DFT results

| crystal | space group | theory | remark | mixing energy relative to CsLi<sub>2</sub>Cl<sub>2</sub>I and CsAg<sub>2</sub>Cl<sub>2</sub>I in the P21/m structure [meV per atom] |
|---|---|---|---|---|
| CsLiAgCl2I | P21 | hybrid DFT (HSE06) | doubtful: it includes the strain energy of another functional's geometry | 1.186 |